formula, symmetry, case, functional, out-of-plane displacement of outer magnesium atoms (positive away from the slab centre) [Å]
Mg2B, P-3m1, "(10-11) surface, ending in Mg over Mg and B", r²SCAN, 0.37